Task: estimate the LAK result for ordered Ag₂Te₀.₅Se₂.₅ in I4/m, tetragonal.
Answer: power reflection coefficient at 589 nm 38.66 %, RI at 589 nm 3.232, 589 nm extinction coefficient 1.779, RI at 193 nm 1.043 and 193 nm extinction coefficient 1.367

Task: estimate the LAK result for ordered Zr₀.₅Ti₀.₅NH in P4mm, tetragonal.
Answer: power reflection coefficient at 589 nm 31.93 %, RI at 589 nm 3.521, 589 nm extinction coefficient 0.501, RI at 193 nm 2.486 and 193 nm extinction coefficient 1.386

Q: What does r2SCAN meta-GGA give for Hf₃Zr₃CoAl₂ intermetallic in P6̄2m, hexagonal?
A: The power reflection coefficient at 589 nm is 54.41 %, the RI at 589 nm is 3.359, the 589 nm extinction coefficient is 3.235, the RI at 193 nm is 1.303 and the 193 nm extinction coefficient is 2.022.

Task: estimate the GGA-PBEsol result for Cd₃SbBr₃ in Pm3̄m, cubic.
Answer: power reflection coefficient at 589 nm 29.60 %, RI at 589 nm 2.876, 589 nm extinction coefficient 1.148, RI at 193 nm 1.430 and 193 nm extinction coefficient 1.199

Q: What does GGA-PBEsol give for Ti₃MoGe₈ (titanium molybdenum germanide) in Pm, monoclinic?
A: The power reflection coefficient at 589 nm is 48.13 %, the RI at 589 nm is 4.118, the 589 nm extinction coefficient is 2.358, the RI at 193 nm is 1.246 and the 193 nm extinction coefficient is 2.953.

Task: estimate the GGA-PBEsol result for W₄Ta₃Mo₉ intermetallic in Pm3̄m, cubic.
Answer: power reflection coefficient at 589 nm 53.22 %, 589 nm extinction coefficient 3.118, RI at 193 nm 0.894 and 193 nm extinction coefficient 2.948

Q: What does r2SCAN meta-GGA give for Zr₃NiIrPdAl₃ in P6̄, hexagonal?
A: The power reflection coefficient at 589 nm is 58.80 %, the RI at 589 nm is 3.965, the 589 nm extinction coefficient is 3.720, the RI at 193 nm is 1.385 and the 193 nm extinction coefficient is 2.052.

Q: What does r2SCAN meta-GGA give for Ti replacing Co (TiCo) in C15 NbCo₂ (1 in 16)?
A: The power reflection coefficient at 589 nm is 59.61 %, the RI at 589 nm is 3.141, the 589 nm extinction coefficient is 3.736, the RI at 193 nm is 1.037 and the 193 nm extinction coefficient is 2.630.